First-principles data

When SiH3OC(CH3)(CHC(CH3)(O))(ads) → SiH2OC(CH3)(CHC(CH3)(O))(ads) + H(ads) on Mo(110) is calculated with optB88-vdW//rev-vdW-DF2 (remark: not checked against measurements; a lower, chelated state may have been missed), the ΔE_rxn (species adsorbed separately) is -0.41 eV.
We ran RPBE//rev-vdW-DF2 on the fragmentation of adsorbed SiI3OH into SiI3 and OH adspecies on Si-terminated t-MoSi2(112) (remark: not checked against measurements) and found that its ΔE_rxn (species adsorbed separately) is -1.20 eV.
When Hf5Si3 [P63/mcm] is calculated with r²SCAN+rVV10//rev-vdW-DF2, the heat of formation at 298 K from harmonic phonons is -0.806 eV/atom.
When the reaction RhCl2(NH2)(g) + e⁻ → RhCl2⁻(g) + NH2⁺(g) + e⁻ is calculated with r²SCAN-D4//ωB97X-D3(BJ) (remark: not checked against measurements; a ground state's spin is unsure), the Eth (thermochemical, 0 K) is 10.21 eV.
When a free-standing (111) nanofilm (thickness 1.1 nm) of rhodium (Rh) [Fm-3m] (5 atomic layers, 300 K, current along [10-1]) is calculated with RPBE on rescaled r²SCAN geometries (remark: not checked against measurements; functionals differ widely on its moments), the Sharvin conductance per unit width is 26.1 G₀/nm, the ballistic conductance normalised to cross-sectional area is 1.82 ×10¹⁵ S/m², the area-normalized ballistic conductance relative to bulk is 0.806 and the conductivity normalised by its bulk value at the same constant τ is 0.653.
When the OH-loss channel in gas-phase electron ionization of GeH2(OH) yielding 2 electrons and GeH2⁺ as loosely associated fragments is calculated with ωB97M-V//ωB97X-D3(BJ) (remark: not checked against measurements), the Eth (thermochemical, 0 K) is 11.81 eV.
When one Cl atom captured by the Al monovacancy in Ru2Al3 [I4/mmm] (the lowest of the inequivalent Al sites, Cl next to 4 Ru and 5 Al, including the vacancy's formation, Cl taken from HCl with release of H2, removed Al referred to the pure element) is calculated with PBEsol on rescaled r²SCAN geometries (remark: not checked against measurements), the heat of solution without zero-point correction is 3.24 eV and the solution energy with zero-point vibrational energy (ZPVE) evaluated at the r2SCAN level is 3.24 eV.
We ran r²SCAN on an iridium-on-gallium substitution (Ir_Ga) in hexagonal gallium nitride (net spin 2 μB at charge 0 and 3 μB at charge -1) and found that its configuration coordinate displacement ΔQ for the 0/-1 transition is 3.04 amu^½ Å and its maximum atomic displacement between charge states 0 and -1 is 0.22 Å.